{"compound": "polar orthorhombic HfO2", "space_group": "Pca21, No. 29", "system": "O vacancy defect adjacent to a C-on-O substitution (VO–CO), charge +3, spin 1/2, on the O site with 3 Hf at a mean 2.10 Å and the O site with 4 Hf at a mean 2.18 Å, about C1 symmetry, nucleus: Hf with 5 O at 2.05 to 2.13 Å and 1 C at 2.20 Å, 2.2 Å from the atom with the most spin", "method": "hybrid DFT (HSE06)", "remark": "the electron may be partly the host's own", "net spin within the atom's Voronoi cell [electrons]": 0.058, "spin-up minus spin-down s occupation in the atom's PAW sphere [electrons]": 0.002, "spin-up minus spin-down p occupation in the atom's PAW sphere [electrons]": 0.003, "N_d↑ − N_d↓ in the atom's PAW sphere [electrons]": 0.052}